| Compound | Space group | Theory | DOS near E$_{F}$ (about ±0.4 eV) [states/eV per atom] |
|---|---|---|---|
| monoclinic IrCu$_{2}$Al$_{3}$ | C2/m | PBEsol | 0.250 |